Relaxed structures from a DFT study of P at the coincidence interface of Ru(0001) with N-terminated wurtzite AlN(000-1)

They can include metastable forms and reference structures, such as a clean host or a free molecule. Learned potentials proposed many of the starting structures, and made any amorphous part.

A periodic cell (Al36N36PRu83), relaxed in r2SCAN with the first 30 atoms held:
156
Lattice="8.1129 4.684 0 -8.1129 4.684 0 0 0 25.2926" pbc="T T T"
N 0.906 1.561 21.113
N -1.788 3.129 21.113
N 3.62 3.129 21.113
N -4.504 4.696 21.113
N 0.905 4.696 21.113
N 6.314 4.696 21.113
N -1.799 6.245 21.113
N 3.61 6.245 21.113
N 0.916 7.813 21.113
Al -2.707 1.585 21.735
Al 2.702 1.585 21.735
Al -5.381 3.128 21.735
Al 0.028 3.128 21.735
Al -2.707 4.673 21.735
Al 2.701 4.673 21.735
Al -0.002 6.269 21.735
Al -2.676 7.812 21.735
Al -0.003 9.357 21.735
Ru 0.454 0.797 24.233
Ru -3.598 3.129 24.205
Ru -0.901 3.12 24.233
Ru 1.81 3.129 24.205
Ru 4.508 3.12 24.233
Ru -4.94 5.469 24.233
Ru -2.25 5.481 24.233
Ru 0.469 5.469 24.233
Ru 3.159 5.481 24.233
Ru 5.878 5.469 24.233
Ru -0.894 7.813 24.205
Ru 1.803 7.804 24.233
Ru -0.894 1.567 1.018
Ru 1.832 1.574 1.01
Ru -4.959 3.888 1.014
Ru -2.261 3.927 1.014
Ru 0.452 3.887 1.012
Ru 3.146 3.926 1.011
Ru 5.859 3.888 1.015
Ru -3.598 6.251 1.018
Ru -0.872 6.256 1.014
Ru 1.811 6.251 1.018
Ru 4.537 6.256 1.013
Ru 0.443 8.61 1.015
Ru 0.463 0.795 3.125
Ru -3.598 3.129 3.132
Ru -0.902 3.129 3.128
Ru 1.81 3.129 3.148
Ru 4.505 3.128 3.125
Ru -4.948 5.464 3.129
Ru -2.241 5.477 3.128
Ru 0.462 5.464 3.124
Ru 3.167 5.477 3.129
Ru 5.869 5.464 3.127
Ru -0.894 7.813 3.134
Ru 1.803 7.814 3.127
Ru -0.899 1.565 5.273
Ru 1.809 1.561 5.271
Ru -4.948 3.906 5.271
Ru -2.252 3.907 5.271
Ru 0.452 3.912 5.27
Ru 3.166 3.912 5.271
Ru 5.869 3.914 5.269
Ru -3.596 6.248 5.273
Ru -0.901 6.252 5.271
Ru 1.81 6.254 5.273
Ru 4.514 6.256 5.271
Ru 0.459 8.587 5.27
Ru 0.422 0.77 7.39
Ru -3.599 3.128 7.438
Ru -0.898 3.115 7.402
Ru 1.809 3.129 7.395
Ru 4.546 3.107 7.39
Ru -4.938 5.475 7.402
Ru -2.26 5.457 7.432
Ru 0.461 5.508 7.389
Ru 3.151 5.479 7.403
Ru 5.862 5.488 7.432
Ru -0.896 7.813 7.424
Ru 1.827 7.807 7.432
Ru 1.772 1.54 9.451
Ru 3.205 3.89 9.451
Ru 0.453 3.956 9.451
Ru 5.876 3.956 9.536
Ru -0.939 6.238 9.537
Ru 0.492 8.562 9.537
Ru -0.883 1.578 9.574
Ru -2.2 3.874 9.565
Ru -4.944 3.967 9.564
Ru 1.813 6.235 9.573
Ru 4.46 6.229 9.565
Ru -3.614 6.255 9.573
P 1.809 3.128 11.276
Ru -0.896 7.815 11.531
Ru 0.369 0.611 11.622
Ru -3.6 3.131 11.566
Ru 4.711 3.139 11.621
Ru -2.354 5.314 11.63
Ru 0.348 5.639 11.623
Ru 5.785 5.644 11.63
Ru 2 7.794 11.629
Ru -0.538 3.121 11.663
Ru 2.977 5.165 11.663
Ru -5.122 5.781 11.663
N 0.012 0.025 13.694
N -2.686 1.558 13.685
N -0.023 3.125 13.747
N 5.394 3.122 13.695
N -2.697 4.702 13.684
N 2.723 4.715 13.747
N -5.386 6.225 13.748
N 0.021 6.234 13.695
N 2.698 7.805 13.685
Al 6.316 4.684 14.243
Al -1.793 6.252 14.243
Al 0.904 7.814 14.242
Al 0.915 1.577 14.259
Al -1.805 3.13 14.252
Al 3.598 3.128 14.259
Al -4.499 4.679 14.252
Al 0.914 4.676 14.259
Al 3.619 6.256 14.252
N 6.318 4.685 16.149
N -1.794 6.253 16.149
N 0.904 7.812 16.149
N 0.909 1.568 16.164
N -1.808 3.129 16.159
N 3.61 3.127 16.164
N -4.496 4.677 16.159
N 0.909 4.687 16.164
N 3.62 6.26 16.159
Al 0.007 0.006 16.73
Al -2.697 1.566 16.735
Al -5.403 3.127 16.735
Al 0.002 3.128 16.729
Al 5.414 3.127 16.73
Al -2.698 4.69 16.735
Al 2.714 4.693 16.729
Al -5.4 6.246 16.729
Al 0.008 6.25 16.73
N 0.006 0.003 18.632
N -2.697 1.567 18.635
N 2.711 1.567 18.632
N -5.402 3.128 18.635
N 0.007 3.128 18.633
N 5.418 3.128 18.632
N -2.697 4.69 18.635
N 2.712 4.689 18.633
N 0.006 6.253 18.632
Al 0.907 1.564 19.207
Al -1.792 3.128 19.21
Al 3.616 3.128 19.207
Al -4.502 4.692 19.21
Al 0.907 4.692 19.207
Al 6.316 4.691 19.21
Al -1.797 6.249 19.21
Al 3.611 6.248 19.21
Al 0.911 7.812 19.21

A periodic cell (Al36N36PRu83), relaxed in r2SCAN with the first 30 atoms held:
156
Lattice="8.1129 4.684 0 -8.1129 4.684 0 0 0 25.2926" pbc="T T T"
N 0.906 1.561 21.113
N -1.788 3.129 21.113
N 3.62 3.129 21.113
N -4.504 4.696 21.113
N 0.905 4.696 21.113
N 6.314 4.696 21.113
N -1.799 6.245 21.113
N 3.61 6.245 21.113
N 0.916 7.813 21.113
Al -2.707 1.585 21.735
Al 2.702 1.585 21.735
Al -5.381 3.128 21.735
Al 0.028 3.128 21.735
Al -2.707 4.673 21.735
Al 2.701 4.673 21.735
Al -0.002 6.269 21.735
Al -2.676 7.812 21.735
Al -0.003 9.357 21.735
Ru 0.454 0.797 24.233
Ru -3.598 3.129 24.205
Ru -0.901 3.12 24.233
Ru 1.81 3.129 24.205
Ru 4.508 3.12 24.233
Ru -4.94 5.469 24.233
Ru -2.25 5.481 24.233
Ru 0.469 5.469 24.233
Ru 3.159 5.481 24.233
Ru 5.878 5.469 24.233
Ru -0.894 7.813 24.205
Ru 1.803 7.804 24.233
Ru -0.876 1.596 1.017
Ru 1.845 1.602 1.015
Ru -4.943 3.917 1.015
Ru 0.465 3.918 1.016
Ru 5.874 3.917 1.015
Ru -2.244 3.958 1.016
Ru 3.166 3.958 1.016
Ru -3.582 6.281 1.02
Ru -0.857 6.287 1.014
Ru 1.827 6.28 1.02
Ru 4.552 6.287 1.015
Ru 0.46 8.642 1.013
Ru 0.494 0.853 3.147
Ru -3.568 3.19 3.134
Ru -0.872 3.188 3.132
Ru 1.839 3.19 3.131
Ru 4.538 3.188 3.131
Ru -4.917 5.521 3.129
Ru -2.209 5.537 3.133
Ru 0.489 5.522 3.13
Ru 3.198 5.537 3.134
Ru 5.9 5.519 3.127
Ru -0.864 7.875 3.135
Ru 1.833 7.873 3.128
Ru -0.852 1.662 5.275
Ru 1.861 1.661 5.275
Ru -4.9 4 5.277
Ru -2.199 4.005 5.275
Ru 0.504 4.005 5.277
Ru 3.215 4.002 5.271
Ru 5.912 4 5.279
Ru -3.545 6.341 5.276
Ru -0.85 6.341 5.275
Ru 1.856 6.338 5.275
Ru 4.557 6.345 5.275
Ru 0.506 8.681 5.273
Ru 0.516 0.909 7.405
Ru 4.599 3.248 7.431
Ru -3.535 3.261 7.437
Ru -0.817 3.266 7.406
Ru 1.867 3.285 7.396
Ru -4.876 5.585 7.403
Ru -2.185 5.597 7.439
Ru 0.509 5.603 7.437
Ru 3.22 5.592 7.428
Ru 5.906 5.581 7.398
Ru -0.844 7.94 7.413
Ru 1.911 7.924 7.395
Ru -0.86 1.716 9.482
Ru 1.891 1.748 9.464
Ru 3.284 4.036 9.528
Ru 0.576 8.71 9.46
Ru -2.124 4.031 9.556
Ru -4.871 4.085 9.569
Ru 0.534 4.08 9.566
Ru 5.976 4.084 9.58
Ru -3.54 6.394 9.567
Ru 1.863 6.389 9.556
Ru 4.564 6.417 9.554
Ru -0.833 6.453 9.577
P 0.548 0.997 11.259
Ru -0.614 3.143 11.649
Ru 4.796 3.231 11.647
Ru -3.455 3.392 11.609
Ru 1.968 3.383 11.585
Ru -2.218 5.541 11.578
Ru 3.188 5.522 11.556
Ru -5.064 5.728 11.63
Ru 2.046 7.873 11.64
Ru 5.789 5.728 11.652
Ru 0.399 5.765 11.659
Ru -0.584 8.379 11.715
N -2.783 4.528 13.613
N 2.626 4.532 13.616
N -0.09 2.958 13.719
N -5.479 6.072 13.718
N -0.051 6.051 13.73
N 5.36 6.075 13.741
N -2.812 7.648 13.707
N 2.612 7.66 13.71
N -0.127 9.127 13.752
Al 0.803 1.361 14.202
Al -1.874 2.973 14.246
Al 3.515 2.965 14.239
Al -4.578 4.535 14.241
Al 0.835 4.509 14.249
Al -1.866 6.1 14.244
Al 3.541 6.101 14.241
Al 6.214 4.51 14.288
Al 0.824 7.621 14.275
N 0.841 1.434 16.127
N 3.542 3.015 16.146
N -4.549 4.567 16.148
N -1.857 6.132 16.143
N 3.551 6.131 16.143
N -1.862 3.02 16.152
N 0.861 4.559 16.154
N 6.246 4.566 16.185
N 0.854 7.682 16.177
Al -0.048 3.004 16.718
Al -2.753 4.579 16.738
Al 2.656 4.578 16.738
Al -5.467 6.134 16.713
Al -0.046 6.127 16.732
Al 5.357 6.142 16.731
Al -2.765 7.695 16.737
Al 2.658 7.699 16.733
Al -0.053 9.252 16.729
N -0.023 3.059 18.624
N -2.73 4.626 18.634
N 2.68 4.625 18.635
N -5.438 6.186 18.62
N -0.029 6.182 18.632
N 5.38 6.191 18.632
N -2.732 7.742 18.635
N 2.684 7.747 18.632
N -0.026 9.306 18.632
Al 0.877 1.503 19.209
Al -1.821 3.07 19.209
Al 3.583 3.067 19.211
Al -4.532 4.636 19.209
Al 0.877 4.63 19.209
Al 6.285 4.633 19.206
Al -1.826 6.189 19.215
Al 3.583 6.191 19.214
Al 0.883 7.752 19.207

A periodic cell (Al36N36PRu83), relaxed in r2SCAN with the first 30 atoms held:
156
Lattice="8.1129 4.684 0 -8.1129 4.684 0 0 0 25.2926" pbc="T T T"
N 0.906 1.561 21.113
N -1.788 3.129 21.113
N 3.62 3.129 21.113
N -4.504 4.696 21.113
N 0.905 4.696 21.113
N 6.314 4.696 21.113
N -1.799 6.245 21.113
N 3.61 6.245 21.113
N 0.916 7.813 21.113
Al -2.707 1.585 21.735
Al 2.702 1.585 21.735
Al -5.381 3.128 21.735
Al 0.028 3.128 21.735
Al -2.707 4.673 21.735
Al 2.701 4.673 21.735
Al -0.002 6.269 21.735
Al -2.676 7.812 21.735
Al -0.003 9.357 21.735
Ru 0.454 0.797 24.233
Ru -3.598 3.129 24.205
Ru -0.901 3.12 24.233
Ru 1.81 3.129 24.205
Ru 4.508 3.12 24.233
Ru -4.94 5.469 24.233
Ru -2.25 5.481 24.233
Ru 0.469 5.469 24.233
Ru 3.159 5.481 24.233
Ru 5.878 5.469 24.233
Ru -0.894 7.813 24.205
Ru 1.803 7.804 24.233
Ru -0.891 1.568 1.019
Ru 1.837 1.572 1.018
Ru -4.954 3.89 1.016
Ru -2.258 3.928 1.023
Ru 0.453 3.889 1.016
Ru 3.151 3.928 1.019
Ru 5.862 3.891 1.019
Ru -3.594 6.25 1.019
Ru -0.869 6.256 1.015
Ru 1.812 6.251 1.022
Ru 4.54 6.258 1.015
Ru 0.447 8.612 1.019
Ru 0.469 0.795 3.132
Ru -3.591 3.132 3.143
Ru -0.898 3.132 3.139
Ru 1.816 3.131 3.136
Ru 4.512 3.13 3.132
Ru -4.938 5.464 3.142
Ru -2.235 5.477 3.141
Ru 0.462 5.464 3.14
Ru 3.176 5.479 3.133
Ru 5.875 5.47 3.141
Ru -0.888 7.813 3.134
Ru 1.809 7.817 3.133
Ru -0.883 1.572 5.279
Ru 1.817 1.57 5.283
Ru -4.944 3.909 5.286
Ru -2.239 3.913 5.309
Ru 0.467 3.91 5.281
Ru 3.17 3.911 5.273
Ru 5.874 3.914 5.276
Ru -3.588 6.258 5.28
Ru -0.888 6.256 5.282
Ru 1.817 6.254 5.272
Ru 4.52 6.253 5.283
Ru 0.467 8.597 5.272
Ru 0.462 0.782 7.424
Ru -0.897 3.147 7.421
Ru 1.823 3.133 7.428
Ru 4.537 3.137 7.418
Ru -3.569 3.153 7.425
Ru -2.248 5.446 7.421
Ru -4.949 5.49 7.416
Ru 0.48 5.488 7.415
Ru 3.161 5.465 7.42
Ru 5.878 5.474 7.414
Ru -0.88 7.822 7.422
Ru 1.823 7.809 7.418
Ru 1.789 1.563 9.542
Ru 3.218 3.89 9.544
Ru 5.89 3.941 9.542
Ru -4.939 3.958 9.527
Ru -0.892 6.224 9.536
Ru 4.515 6.229 9.534
Ru -3.597 6.256 9.545
Ru 0.507 8.565 9.543
Ru -0.894 1.564 9.561
Ru 0.49 3.959 9.552
Ru 1.834 6.261 9.563
P -2.04 3.817 9.745
Ru -3.537 3.146 11.498
Ru -0.867 7.801 11.544
Ru 0.398 0.646 11.614
Ru 1.859 3.125 11.554
Ru 4.697 3.117 11.615
Ru -2.295 5.336 11.568
Ru 3.115 5.342 11.607
Ru -5.007 5.602 11.607
Ru 0.411 5.609 11.619
Ru 5.805 5.601 11.628
Ru 2.01 7.814 11.619
Ru -0.667 3.097 11.671
N -0.001 0.017 13.684
N -0.027 3.118 13.729
N 5.382 3.116 13.683
N -2.714 4.686 13.668
N 2.702 4.703 13.674
N -5.404 6.236 13.679
N 0.004 6.23 13.681
N 5.416 6.227 13.688
N 2.668 7.803 13.693
Al 0.9 1.563 14.245
Al -1.822 3.123 14.241
Al 3.594 3.126 14.235
Al -4.513 4.675 14.231
Al 0.897 4.679 14.244
Al 6.306 4.674 14.24
Al -1.815 6.235 14.216
Al 3.603 6.255 14.232
Al 0.883 7.807 14.24
N 0.903 1.564 16.15
N -1.816 3.123 16.15
N 3.596 3.125 16.142
N -4.51 4.681 16.141
N 0.903 4.682 16.148
N 6.309 4.678 16.146
N -1.805 6.247 16.133
N 3.605 6.25 16.141
N 0.889 7.808 16.146
Al -0.003 0.002 16.726
Al 2.704 1.561 16.724
Al -0.006 3.124 16.72
Al 5.405 3.12 16.719
Al -2.708 4.687 16.721
Al 2.704 4.688 16.725
Al -0.005 6.245 16.722
Al 5.406 6.244 16.724
Al 2.698 7.808 16.72
N 0.001 0.002 18.628
N -2.704 1.564 18.627
N 2.706 1.565 18.627
N -5.407 3.126 18.625
N 0.002 3.126 18.625
N 5.411 3.124 18.624
N -2.704 4.687 18.626
N 2.706 4.686 18.627
N 0 6.249 18.626
Al 0.902 1.563 19.206
Al -1.798 3.126 19.205
Al 3.611 3.126 19.207
Al -4.507 4.689 19.207
Al 0.902 4.689 19.206
Al 6.31 4.689 19.207
Al -1.803 6.246 19.207
Al 3.606 6.247 19.207
Al 0.906 7.809 19.207

A periodic cell (Al36N36PRu83), relaxed in r2SCAN with the first 30 atoms held:
156
Lattice="8.1129 4.684 0 -8.1129 4.684 0 0 0 25.2926" pbc="T T T"
N 0.906 1.561 21.113
N -1.788 3.129 21.113
N 3.62 3.129 21.113
N -4.504 4.696 21.113
N 0.905 4.696 21.113
N 6.314 4.696 21.113
N -1.799 6.245 21.113
N 3.61 6.245 21.113
N 0.916 7.813 21.113
Al -2.707 1.585 21.735
Al 2.702 1.585 21.735
Al -5.381 3.128 21.735
Al 0.028 3.128 21.735
Al -2.707 4.673 21.735
Al 2.701 4.673 21.735
Al -0.002 6.269 21.735
Al -2.676 7.812 21.735
Al -0.003 9.357 21.735
Ru 0.454 0.797 24.233
Ru -3.598 3.129 24.205
Ru -0.901 3.12 24.233
Ru 1.81 3.129 24.205
Ru 4.508 3.12 24.233
Ru -4.94 5.469 24.233
Ru -2.25 5.481 24.233
Ru 0.469 5.469 24.233
Ru 3.159 5.481 24.233
Ru 5.878 5.469 24.233
Ru -0.894 7.813 24.205
Ru 1.803 7.804 24.233
Ru -0.893 1.568 1.024
Ru 1.833 1.572 1.015
Ru -4.957 3.888 1.019
Ru -2.26 3.928 1.015
Ru 0.45 3.888 1.015
Ru 3.147 3.927 1.018
Ru 5.86 3.889 1.016
Ru -3.597 6.251 1.022
Ru -0.871 6.258 1.018
Ru 1.811 6.251 1.024
Ru 4.539 6.256 1.014
Ru 0.444 8.613 1.014
Ru 0.465 0.795 3.138
Ru -3.593 3.129 3.145
Ru -0.901 3.131 3.137
Ru 1.808 3.128 3.144
Ru 4.509 3.131 3.131
Ru -4.947 5.466 3.131
Ru -2.239 5.478 3.131
Ru 0.462 5.464 3.132
Ru 3.171 5.479 3.133
Ru 5.871 5.465 3.138
Ru -0.892 7.819 3.145
Ru 1.803 7.815 3.132
Ru -0.893 1.569 5.294
Ru 1.81 1.563 5.285
Ru -4.948 3.912 5.279
Ru -2.24 3.912 5.284
Ru 0.457 3.916 5.279
Ru 3.163 3.909 5.279
Ru 5.863 3.915 5.284
Ru 4.512 6.249 5.28
Ru -3.597 6.253 5.269
Ru -0.894 6.254 5.28
Ru 1.811 6.252 5.269
Ru 0.464 8.594 5.28
Ru 0.428 0.797 7.407
Ru -3.605 3.133 7.417
Ru -0.883 3.099 7.406
Ru 1.817 3.137 7.417
Ru 4.523 3.125 7.423
Ru -4.947 5.481 7.423
Ru -2.253 5.469 7.423
Ru 0.458 5.488 7.424
Ru 3.151 5.464 7.425
Ru 5.891 5.496 7.406
Ru -0.891 7.807 7.417
Ru 1.826 7.809 7.424
Ru 1.755 1.577 9.536
Ru -4.942 3.947 9.54
Ru -2.222 3.857 9.536
Ru 0.48 3.943 9.543
Ru 3.19 3.888 9.541
Ru 5.903 3.959 9.534
Ru -0.925 6.243 9.54
Ru 4.48 6.257 9.544
Ru 0.476 8.562 9.543
Ru -3.596 6.254 9.555
Ru 1.812 6.254 9.559
P -0.89 1.572 9.899
Ru 0.41 0.645 11.644
Ru -3.604 3.137 11.564
Ru 1.818 3.137 11.564
Ru 4.672 3.131 11.598
Ru -0.741 3.161 11.645
Ru -2.321 5.339 11.6
Ru 3.084 5.345 11.607
Ru -5.025 5.608 11.6
Ru 0.387 5.607 11.607
Ru 5.77 5.59 11.643
Ru -0.893 7.81 11.564
Ru 1.964 7.813 11.605
N 0.009 0.021 13.697
N -2.683 1.554 13.699
N -0.009 3.12 13.7
N 5.401 3.123 13.682
N -2.693 4.702 13.681
N 2.718 4.707 13.679
N -5.391 6.238 13.683
N 0.02 6.234 13.681
N 2.692 7.807 13.68
Al 0.912 1.57 14.247
Al -1.801 3.128 14.246
Al 3.61 3.129 14.233
Al -4.5 4.684 14.233
Al 0.911 4.681 14.237
Al 6.319 4.683 14.246
Al -1.793 6.252 14.233
Al 3.617 6.255 14.237
Al 0.901 7.812 14.236
N 3.608 3.128 16.142
N -4.498 4.684 16.142
N 0.912 4.684 16.144
N -1.792 6.253 16.142
N 3.615 6.255 16.144
N 0.903 7.81 16.144
N 0.913 1.57 16.151
N -1.801 3.129 16.151
N 6.319 4.683 16.151
Al 0.009 0.005 16.725
Al -2.697 1.565 16.725
Al -5.404 3.127 16.723
Al 0.006 3.128 16.725
Al 5.414 3.126 16.724
Al -2.697 4.691 16.724
Al 2.713 4.691 16.723
Al -5.399 6.249 16.724
Al 0.009 6.248 16.723
N 0.007 0.004 18.627
N -2.698 1.567 18.627
N 2.712 1.567 18.626
N -5.401 3.128 18.626
N 0.008 3.128 18.627
N 5.417 3.127 18.627
N -2.698 4.689 18.627
N 2.712 4.688 18.626
N 0.007 6.251 18.626
Al 0.908 1.564 19.207
Al -1.793 3.128 19.207
Al 3.616 3.128 19.208
Al -4.501 4.692 19.208
Al 0.908 4.692 19.208
Al 6.316 4.691 19.207
Al -1.797 6.248 19.208
Al 3.612 6.248 19.208
Al 0.912 7.812 19.208

A periodic cell (Al36N36PRu84), relaxed in r2SCAN with the first 30 atoms held:
157
Lattice="8.1129 4.684 0 -8.1129 4.684 0 0 0 25.2926" pbc="T T T"
N 0.906 1.561 21.113
N -1.788 3.129 21.113
N 3.62 3.129 21.113
N -4.504 4.696 21.113
N 0.905 4.696 21.113
N 6.314 4.696 21.113
N -1.799 6.245 21.113
N 3.61 6.245 21.113
N 0.916 7.813 21.113
Al -2.707 1.585 21.735
Al 2.702 1.585 21.735
Al -5.381 3.128 21.735
Al 0.028 3.128 21.735
Al -2.707 4.673 21.735
Al 2.701 4.673 21.735
Al -0.002 6.269 21.735
Al -2.676 7.812 21.735
Al -0.003 9.357 21.735
Ru 0.454 0.797 24.233
Ru -3.598 3.129 24.205
Ru -0.901 3.12 24.233
Ru 1.81 3.129 24.205
Ru 4.508 3.12 24.233
Ru -4.94 5.469 24.233
Ru -2.25 5.481 24.233
Ru 0.469 5.469 24.233
Ru 3.159 5.481 24.233
Ru 5.878 5.469 24.233
Ru -0.894 7.813 24.205
Ru 1.803 7.804 24.233
Ru -0.912 1.538 1.012
Ru 1.814 1.542 1.007
Ru -4.978 3.859 1.008
Ru -2.28 3.896 1.008
Ru 0.433 3.86 0.999
Ru 3.128 3.896 1.007
Ru 5.84 3.858 1.008
Ru -3.617 6.22 1.012
Ru -0.889 6.225 1.008
Ru 1.792 6.221 1.012
Ru 4.52 6.225 1.007
Ru 0.424 8.58 1.008
Ru 0.427 0.735 3.12
Ru -3.634 3.071 3.117
Ru -0.936 3.074 3.123
Ru 1.769 3.071 3.124
Ru 4.467 3.073 3.115
Ru -4.987 5.406 3.115
Ru -2.276 5.42 3.117
Ru 0.423 5.401 3.122
Ru 3.13 5.419 3.115
Ru 5.834 5.406 3.115
Ru -0.931 7.753 3.117
Ru 1.764 7.755 3.115
Ru -3.659 6.159 5.245
Ru 4.458 6.159 5.245
Ru 0.398 8.499 5.25
Ru -0.955 1.479 5.256
Ru 1.756 1.481 5.261
Ru -5.013 3.815 5.251
Ru -2.304 3.816 5.258
Ru 0.399 3.818 5.253
Ru 3.102 3.815 5.258
Ru 5.806 3.813 5.251
Ru -0.945 6.159 5.258
Ru 1.746 6.157 5.256
Ru 0.381 0.655 7.363
Ru -3.684 3.001 7.372
Ru -0.967 3.006 7.405
Ru 1.726 3.008 7.41
Ru 4.432 2.999 7.382
Ru 0.373 5.345 7.419
Ru 3.067 5.345 7.37
Ru 5.778 5.346 7.374
Ru -5.034 5.352 7.383
Ru -2.321 5.357 7.365
Ru -0.967 7.681 7.391
Ru 1.72 7.676 7.387
Ru -0.98 1.367 9.473
Ru 1.691 1.392 9.504
Ru -5.056 3.758 9.477
Ru -2.371 3.789 9.467
Ru 3.087 3.771 9.507
Ru 5.769 3.76 9.486
Ru -3.689 6.094 9.5
Ru -1.007 6.095 9.545
Ru 1.711 6.092 9.544
Ru 4.389 6.092 9.479
Ru 0.368 8.442 9.515
Ru 0.364 3.762 9.587
Ru -1.336 2.769 11.468
Ru -3.804 2.959 11.52
Ru -5.053 5.272 11.524
Ru 5.673 5.3 11.531
Ru -1.061 7.71 11.543
Ru 0.304 0.569 11.602
Ru 2.02 2.763 11.574
Ru 4.549 2.97 11.554
Ru -2.402 5.221 11.593
Ru 3.015 5.232 11.609
Ru 1.81 7.692 11.559
Ru 0.327 5.638 11.673
P 0.294 3.622 12.486
N -2.529 1.747 13.613
N 2.787 1.748 13.619
N -5.302 3.285 13.628
N 5.524 3.269 13.63
N 0.129 0.211 13.738
N -2.583 4.859 13.736
N 2.85 4.891 13.762
N 0.128 6.405 13.755
N 0.162 3.359 14.116
Al 3.719 3.299 14.23
Al 6.436 4.841 14.226
Al -4.396 4.857 14.212
Al 3.754 6.429 14.217
Al 1.006 7.994 14.238
Al -1.744 3.303 14.338
Al -1.689 6.4 14.252
Al 1.053 1.68 14.353
Al 1.115 4.992 14.448
N 3.689 3.239 16.142
N -4.433 4.812 16.124
N 6.388 4.802 16.137
N 3.713 6.386 16.139
N 0.987 7.935 16.15
N 1 1.674 16.223
N -1.736 3.243 16.208
N -1.715 6.373 16.165
N 1.02 4.85 16.289
Al 0.075 0.11 16.748
Al -5.326 3.243 16.73
Al 5.488 3.237 16.735
Al -2.637 4.812 16.744
Al -2.622 1.67 16.757
Al 2.798 1.676 16.762
Al 0.089 3.251 16.756
Al 2.829 4.812 16.77
Al 0.073 6.392 16.781
N 0.043 0.064 18.638
N -2.654 1.626 18.643
N 2.761 1.631 18.646
N -5.357 3.192 18.627
N 0.051 3.194 18.646
N 5.458 3.193 18.63
N -2.663 4.755 18.636
N 2.774 4.752 18.653
N 0.042 6.328 18.661
Al 0.945 1.623 19.216
Al -1.754 3.188 19.217
Al 3.661 3.185 19.228
Al -4.463 4.748 19.225
Al 6.353 4.746 19.224
Al 0.951 4.755 19.214
Al -1.764 6.309 19.223
Al 3.655 6.311 19.227
Al 0.952 7.875 19.226
